Task: estimate the LAK on r2SCAN geometries result for 0.463 at.% Ge-substituted Si (Fd-3m, impurity density 2.3×10²⁰ cm⁻³) (periodic array of neutral dopants, at the undoped r2SCAN lattice, no spin-orbit coupling) (remark: the same calculation in HSE06 missed its lab check; the relaxation didn't fully converge).
Answer: calculated change in the band gap on doping (between the host-like band edges) -0.002 eV

Task: estimate the LAK on r2SCAN geometries result for an O atom (bonded to 1 In, 1 Ga and 1 Zn at 1.83 to 2.17 Å) in amorphous InGaZnO$_4$ quenched at 270 K/ps (defect-free, quenched sample 1) (remark: such values missed their lab check; a learned potential made the glass).
Answer: quadrupole coupling C_Q of ¹⁷O 3.56 MHz

Task: estimate the RPBE//rev-vdW-DF2 result for the reaction COH* → CO* + H* on Co(0001) (remark: not checked against measurements).
Answer: reaction energy (each species adsorbed separately) -0.91 eV

Q: What does r2SCAN-D4//ωB97X-D3(BJ) give for gaseous Rh(CNMe)⁻ (singlet, anion of: (methyl isocyanide)rhodium)?
A: The electronic energy of the triplet relative to the singlet is 0.65 eV.

Q: What does ωB97M-V//r2SCAN+rVV10 with a CCSD(T) cluster correction give for the reaction N-H* + GaMe3 → N-GaMe2* + CH4 (first ligand exchange) on β-Si3N4(0001) with 6.0 NH2 and 6.0 NH per nm² (1.50 nm² cell) (remark: not checked against measurements)?
A: The adsorption energy before reaction (negative if bound) is -1.11 eV, the reaction energy (from the separated reactants to the separated products) is -0.99 eV, the reaction energy (from the separated reactants to the adsorbed products, before desorption) is -1.15 eV and the desorption energy of the gaseous product is 0.16 eV.

Q: What does r2SCAN + a Boltzmann size-effect model give for VRh3 (space group Pm-3m) ((111) top surface, current in that plane and perpendicular to [10-1], single crystal with fully diffuse surfaces) (remark: not checked against measurements; its bulk resistivity comes from a calculation that missed its lab check)?
A: The square-wire resistivity at 295 K (5 nm wide) is 27.8 μΩ cm, the square-wire resistivity at 295 K (10 nm wide) is 19.1 μΩ cm and the square-wire resistivity at 295 K (20 nm wide) is 14.6 μΩ cm.

Q: What does r2SCAN+rVV10 on rev-vdW-DF2 geometries give for an ordered monolayer of the thiol C4H10S (R-SH → RS* + ½ H2, R = butyl) on bare Ag(111) (remark: this kind of calculation missed its lab check; without the metal adatoms that real thiolates bind)?
A: The packing density with the lowest energy per molecule (out of 3.97, 4.63 and 5.56) is 3.97 molecules/nm².

Q: What does PBEsol + Boltzmann transport with a constant relaxation time give for Al2 Y1 (space group Fd$\bar{3}$m) (r2SCAN structure) (remark: the same calculation in r2SCAN missed its lab check on Hall coefficients for a constant mean free path)?
A: The ordinary weak-field Hall coefficient at 295 K (negative if electron-like) is 3.30 ×10⁻¹⁰ m³/C.

Q: What does HSE06 on r2SCAN geometries give for an In atom (bonded to 5 O; to 6 O without the defect; 2.44 Å from the defect) at an O vacancy (charge +2; the missing O was bonded to 3 In; nearest metals In at 1.9 Å, In at 2.3 Å, In at 2.4 Å, In at 3.1 Å and Ga at 3.2 Å) in a-InGaO (In:Ga = 1:1) (remark: such values missed their lab check, which had only other elements; a learned potential made the glass)?
A: The quadrupole coupling C_Q of ¹¹⁵In is -191 MHz.

Task: estimate the r²SCAN result for tetragonal (P42/nmc) HfO2 with Lu on 3.12% of the cation sites and Nb on 3.12% of the cation sites (stress-free, one quasi-random Hf30LuNbO64 cell) (remark: the same calculation in r2SCAN+rVV10 missed its lab check).
Answer: energy relative to the polar Pca21 phase 72.2 meV per formula unit

Task: estimate the transition-state theory on PBE0-D3(BJ) result for the gas-phase reaction Zr(NMe2)3(NEt2) → Zr(NHEt)(NMe2)3 + C2H4 (remark: not checked against measurements).
Answer: log10 of the high-pressure rate constant in s⁻¹ (200 °C) -16.3, log10 of the high-pressure rate constant in s⁻¹ (300 °C) -11.1 and log10 of the high-pressure rate constant in s⁻¹ (400 °C) -7.5

Task: estimate the r2SCAN+rVV10 result for a free-standing HfO$_2$ slab (parent phase: antipolar orthorhombic Pbca, orientation: (100), cation layers: 5) (indexed on a 10.0 × 5.2 × 5.0 Å cell, bare) (remark: not checked against measurements).
Answer: effective coordination number in cation layer 1 (counted from the face with the higher vacuum level) 5.4, effective coordination number in cation layer 2 (counted from the face with the higher vacuum level) 6.8, effective coordination number in cation layer 3 (counted from the face with the higher vacuum level) 6.9, effective coordination number in cation layer 4 (counted from the face with the higher vacuum level) 6.9 and effective coordination number in cation layer 5 (counted from the face with the higher vacuum level) 4.9

Q: What does CCSD(T)//ωB97X-D3(BJ) give for the gas-phase dissociative electron attachment e⁻ + C6H6 → Ph + H⁻ (parent molecule: benzene) (remark: not checked against measurements)?
A: The thermochemical threshold energy at 0 K is 4.08 eV.

Task: estimate the r2SCAN + defect scattering theory result for the Re$_\text{Al}$ defect in Al6 Re1 (space group Cmcm) (the 8e Al site) (remark: not checked against measurements; only the initial slope, as a whole at.% may add far less).
Answer: residual resistivity in the dilute limit (averaged over directions) 98.3 μΩ cm per at.%, residual resistivity in the dilute limit (along a) 160 μΩ cm per at.%, residual resistivity in the dilute limit (along b) 72.7 μΩ cm per at.% and residual resistivity in the dilute limit (along c) 62.4 μΩ cm per at.%

Q: What does PBE0-D3(BJ)/SMD//B3LYP-D4 give for the aqueous reaction Si(OH)$_3$-NHSiH$_3$ + F⁻ (Si–N cleavage, SiN_x cluster model) (no further explicit waters, etchant at 1 mol/L, associative path) (remark: this method missed its lab check; with so few waters the separated reactants lie too high, so the etchant seems too reactive)?
A: The Gibbs energy of the reactant complex relative to the separated reactants (25 °C) is -41.3 kJ/mol, the Gibbs energy of the first transition state relative to the separated reactants (Si-F forms, 25 °C) is -13.8 kJ/mol, the Gibbs energy of the intermediate relative to the separated reactants (adduct, 25 °C) is -43.1 kJ/mol, the Gibbs energy of the second transition state relative to the separated reactants (Si-N breaks and H transfer, 25 °C) is 27.6 kJ/mol and the Gibbs energy of the product complex relative to the separated reactants (25 °C) is -52.6 kJ/mol.

Q: What does HSE06 ΔSCF give for an O atom (bonded to 3 Sn at 2.04 to 2.11 Å; 5.7 Å into the rutile SnO2 from the interface) in a stack of amorphous SiO2 on rutile SnO2(101) (remark: atoms' shifts narrowly missed their lab check; one small model of the interface)?
A: The core-level O 1s binding-energy shift (relative to the mean line inside the rutile SnO2) is -0.20 eV.

Q: What does r²SCAN give for regular Si-Si bond near the SiO$_2$/Si(001) interface (0.2 Å into the amorphous SiO2 from interface 2, total charge 0, reaction: Si-Si + H2O → Si-OH + H-Si) (remark: one path at one site in one model; the bonds that change differ from those named; an end point may not be fully relaxed; only H's modes are counted; not checked against measurements)?
A: The zero-point correction to the forward barrier (with hydrogen) is -0.179 eV, the zero-point correction to the forward barrier (with deuterium) is -0.127 eV, the zero-point correction to the reverse barrier (with hydrogen) is -0.108 eV, the zero-point correction to the reverse barrier (with deuterium) is -0.077 eV, the zero-point correction to the reaction energy (with hydrogen) is -0.071 eV and the zero-point correction to the reaction energy (with deuterium) is -0.050 eV.

Task: estimate the r2SCAN+rVV10//rev-vdW-DF2 result for MoCl$_2$* + H* → MoCl* + HCl* on Si-terminated Mo$_3$Si(110) (remark: the same calculation in rev-vdW-DF2 missed its lab check).
Answer: activation barrier from the separately adsorbed reactants 1.18 eV

Q: What does PBE0-D3(BJ)//ωB97X-D3(BJ) give for the gas-phase dissociation AlCl2(hfac) → AlCl2 + hfac (hfac: hexafluoroacetylacetonato) (remark: not checked against measurements)?
A: The bond dissociation energy at 0 K is 5.75 eV.

Task: estimate the r²SCAN result for a Ga atom (bonded to 4 O at 1.81 to 1.88 Å) in a-In–Ga–Zn–O with cation ratio In:Ga:Zn = 2:2:1 (defect-free, quenched sample 3) (remark: such values missed their lab check; a learned potential made the glass).
Answer: quadrupole coupling C_Q of ⁷¹Ga -21.5 MHz and field-gradient asymmetry η 0.27

Q: What does rev-vdW-DF2 give for CH$_3$NH* dissociation to CH$_3$* + NH* on TaSi$_2$(10$\bar{1}$2)-Si (remark: not checked against measurements; the surface itself rearranges)?
A: The reaction energy (each species adsorbed separately) is -0.72 eV.

Q: What does r2SCAN + Landauer transport give for the hcp Ru(0001)/3.5 C atoms per nm²/hcp Ru(0001) junction (listed from the bottom up, close-packed rows parallel) (remark: this method missed its lab check on sharp joins of pure metals; an idealized interface)?
A: The specific resistance is 0.407 fΩ m², the mean electron reflection probability is 40.9 % and the Landauer conductance per area is 1.004 ×10¹⁵ S/m².

Task: estimate the HSE06 on r2SCAN geometries result for a Zn atom (with a share of the trapped electrons; neighbours O at 1.90, 2.00 and 2.01 Å; nearest metal In at 2.60 Å; 2.64 Å from the defect) at interstitial H (charge -1; as a hydroxyl; nearest metals Zn at 2.4 Å, Ga at 2.4 Å, Zn at 2.6 Å, Ga at 2.9 Å and Zn at 3.2 Å) in amorphous In-Ga-Zn oxide (In:Ga:Zn = 1:3:6) (remark: such values missed their lab check; a learned potential made the glass; it may ionize in a larger cell; metals trap two of the electrons, and in HSE06 such forms are almost never as stable as charge +1).
Answer: quadrupole coupling C_Q of ⁶⁷Zn -16.0 MHz and field-gradient asymmetry η 0.36

Q: What does r²SCAN give for H_i in a-In-Zn-O (In:Zn = 5:1) (charge -1, with H bonded to In at 1.87 Å, In at 2.02 Å, In at 2.16 Å, and 2.28 Å from the nearest O) (remark: a learned potential made the glass; this method's wavenumbers just missed their lab check)?
A: The highest harmonic wavenumber of H is 1434 cm-1 and the Bader charge of H is -0.44 e.